Calculated properties

1. GaAs, arsenic monovacancy (V(As)), charge +3, atom: As with 4 Ga at 2.39 to 2.50 Å, 4.1 Å from the defect: r²SCAN ground-state Bader charge of As -0.65 e, As Bader charge variation ΔQ with respect to the perfect lattice 0.02 e
2. tetragonal MoSi2 (space group I4/mmm, No. 139), Si-site As at a (110) planar stacking fault (SF), one half-crystal displaced by 1/4[1-11] relative to the other: r²SCAN net atomic charge of As from Bader analysis, site nearest the fault plane -0.55 e, nearest-neighbour distance of As at the site closest to the fault plane 2.569 Å, QTAIM charge of As at a site remote from the fault -0.54 e, As nearest-neighbour distance far from the fault plane 2.602 Å, relaxation volume far from the fault 2.8 Å³
3. cubic Mo (space group Im-3m, No. 229), substitutional As on the Mo site at the maximum of the generalized stacking fault energy (GSFE) curve for 1/2[11-1] slip on the (112) plane: r²SCAN net atomic charge of As from Bader analysis, site nearest the fault plane -0.87 e, nearest-neighbour distance of As at the site closest to the fault plane 2.648 Å, QTAIM charge of As at a site remote from the fault -0.85 e, As nearest-neighbour distance far from the fault plane 2.742 Å, relaxation volume far from the fault -1.5 Å³
4. clean Ir(111), As atom (bonded to 3 H, and to Ir of the surface) of intact adsorbed AsH3, coverage 0.98 × 10¹⁴ cm⁻²: r²SCAN on r²SCAN+rVV10 geometries (remark: at best metastable, as a reacted form is lower) Bader charge on As in the ground state 0.94 e, Bader charge on As in the core-hole state, including the charge of the hole 0.54 e, Bader electrons gained by the adsorbate upon core-hole creation (overestimates the charge transfer) 0.76
5. AlN, arsenic-for-aluminum substitution (As(Al)), charge -2, atom: As with 3 N at 2.02 to 2.50 Å, part of the defect: r²SCAN ground-state Bader charge of As 0.20 e
6. Ru (space group P63/mmc), As on Ru's site at the I1 stacking fault on (0001): r²SCAN net atomic charge of As from Bader analysis, site nearest the fault plane -0.19 e, nearest-neighbour distance of As at the site closest to the fault plane 2.677 Å, QTAIM charge of As at a site remote from the fault -0.16 e, As nearest-neighbour distance far from the fault plane 2.649 Å, relaxation volume far from the fault 1.2 Å³
7. clean Cu(111), As atom (bonded to 3 Cl, and to Cu of the surface) of intact adsorbed AsCl3, coverage 1.14 × 10¹⁴ cm⁻²: r²SCAN on r²SCAN+rVV10 geometries (remark: at best metastable, as a reacted form is lower) Bader charge on As in the ground state 1.11 e, Bader charge on As in the core-hole state, including the charge of the hole 0.73 e, Bader electrons gained by the adsorbate upon core-hole creation (overestimates the charge transfer) 1.11
8. hexagonal SiC (space group P63mc, No. 186), As_Si at the (4,1) SF on (0001), polytype 4H, Zhdanov numbers along the outward normal of the Si face, net charge +1: r²SCAN (VASP) net atomic charge of As from Bader analysis, site nearest the fault plane 1.3 e, closest arsenic–carbon contact at the position nearest the plane of the fault 1.927 Å, off-site shift Δr(As) at the site closest to the fault 0.00 Å, QTAIM charge of As at a site remote from the fault 1.3 e, shortest nearest-neighbour distance d(As–C) at a site remote from the fault 1.923 Å, off-center displacement of As far from the fault 0.01 Å
9. α-quartz SiO2, vacancy-arsenic pair (V(O)–As(Si)), charge -1, atom: As with 3 O at 1.82 to 2.06 Å and 1 Si at 2.60 Å, part of the defect: r²SCAN ground-state Bader charge of As 1.47 e
10. tetragonal GeO2, fluorine-arsenic pair (F(O)–As(Ge)), charge 0, atom: As with 5 O at 1.85 to 2.12 Å and 1 F at 2.31 Å, part of the defect: r²SCAN ground-state Bader charge of As 1.92 e
11. cubic InSb (space group F-43m, No. 216), In-site As at the (111) ISF, defect charge of 0: r²SCAN (VASP) net atomic charge of As from Bader analysis, site nearest the fault plane -0.1 e, closest arsenic–antimony contact at the position nearest the plane of the fault 2.824 Å, off-site shift Δr(As) at the site closest to the fault 0.01 Å, QTAIM charge of As at a site remote from the fault -0.1 e, shortest nearest-neighbour distance d(As–Sb) at a site remote from the fault 2.822 Å, off-center displacement of As far from the fault 0.00 Å
12. cubic GaP (space group F-43m, No. 216), Ga-site As at the (111) ISF, defect charge of 0: r²SCAN (VASP) net atomic charge of As from Bader analysis, site nearest the fault plane 0.4 e, closest arsenic–phosphorus contact at the position nearest the plane of the fault 2.508 Å, off-site shift Δr(As) at the site closest to the fault 0.02 Å, QTAIM charge of As at a site remote from the fault 0.4 e, shortest nearest-neighbour distance d(As–P) at a site remote from the fault 2.505 Å, off-center displacement of As far from the fault 0.01 Å